Compound & Symmetry & System & Theory & Ionization potential [eV] \\
\hline
C2H5AgN2O5 (glycine silver nitrate) & No. 14 & (100) surface, terminated by H (out of CH2), with H, H, C, N, O, CH (out of CH2) and H beneath, from the bulk band edges & HSE06 hybrid DFT & 5.54 \\
BaSrMnSe3 & No. 62 & (100) surface, Ba-terminated, with Se beneath, from the bulk band edges & HSE06 hybrid DFT & 4.65 \\
CuZn2GaTe4 & No. 121 & (110) surface, Zn2Te2-terminated, with CuGaTe2 beneath, from the bulk band edges & HSE06 hybrid DFT & 5.39 \\
Mg2CdTeSe2 & No. 36 & (110) surface, MgSe-terminated, with CdTe beneath, from the bulk band edges & r2SCAN+rVV10 & 6.31 \\
SiTeS & No. 14 & (100) surface, Te-terminated, with S beneath, from the bulk band edges & HSE06 hybrid DFT & 6.04 \\
Ca4(CN2)N2 & No. 62 & (102) surface, terminated by N (out of CaN2), with C (out of CaC), Ca (out of CaC), CaN, CaCN2, CaN (out of CaN2) and N beneath, from the bulk band edges & r2SCAN meta-GGA & 3.75 \\
Ba2GdCl7 & No. 14 & (001) surface, Cl-terminated, with Ba, Cl and Cl beneath, from the bulk band edges & HSE06 hybrid DFT & 7.50 \\
Sc2(HPO3)3 & No. 176 & (10-11) surface, H-terminated, with O and ScPO2 beneath, from the bulk band edges & HSE06 hybrid DFT & 8.54 \\
MgZn2S3 & No. 36 & (100) surface, ZnS-terminated, with MgS beneath, from the bulk band edges & r2SCAN meta-GGA & 6.66 \\
Ba3MnSb2O9 & No. 15 & (110) surface, terminated by a half-occupied layer of Ba2Mn2, with O beneath, from the bulk band edges & HSE06 hybrid DFT & 3.79 \\
Sr2Hf3O8 & C2/m & (31-1) surface, ending in 2 O over Hf, from the bulk band edges & r2SCAN meta-GGA & 6.56 \\
CuB2O4 (copper(II) metaborate) & No. 122 & (110) surface, O-terminated, with B beneath, from the bulk band edges & r2SCAN meta-GGA & 7.54 \\
AgHg2AlTe4 & No. 121 & (110) surface, terminated by a half-occupied layer of Hg, with Te beneath, from the bulk band edges & HSE06 hybrid DFT & 5.48 \\
Na3Sr3GaP4 & No. 186 & (10-10) surface, Sr-terminated, with 2 Na beneath, from the bulk band edges & r2SCAN+rVV10 & 2.40 \\
BiSbTe3 & No. 160 & (0001) surface, Te-terminated, with Bi beneath, from the bulk band edges & r2SCAN+rVV10 & 5.02 \\
Ruddlesden-Popper SrLa2Al2O7 & - & (101) surface, O-terminated, with La beneath, from the bulk band edges & r2SCAN meta-GGA & 4.19 \\
Mg2InPN4 & No. 31 & (110) surface, In-terminated, with N beneath, from the bulk band edges & HSE06 hybrid DFT & 4.90 \\
LaMg2ZnP3 & P63/mmc & (0001) surface, ending in half a plane of ZnP over Mg, from the bulk band edges & r2SCAN meta-GGA & 4.29 \\
MgInGaF6 & P312 & (2-1-14) surface, ending in MgInGaF6 over MgInGaF6, from the bulk band edges & HSE06 hybrid DFT & 7.09 \\
chalcopyrite CuGaTe2 & I-42d & (001) surface, ending in half a plane of Te over CuGa, from the bulk band edges & r2SCAN+rVV10 & 4.46 \\
ordered Ba0.75Sr0.25MoO4 & No. 1 & (011) surface, terminated by 2 O, with 2 O and BaSrMo2 beneath, from the bulk band edges & HSE06 hybrid DFT & 8.23 \\
Mg2CdSe3 & No. 9 & (33-1) surface, Mg2CdSe3-terminated, with Mg2CdSe3 beneath, from the bulk band edges & r2SCAN+rVV10 & 6.41 \\
La3CoInS7 & No. 173 & (10-10) surface, terminated by a half-occupied layer of Co, with S beneath, from the bulk band edges & r2SCAN meta-GGA & 5.69 \\
SrCuSF & P4/nmm & (101) surface, ending in Sr over CuF, from the bulk band edges & HSE06 hybrid DFT & 3.01 \\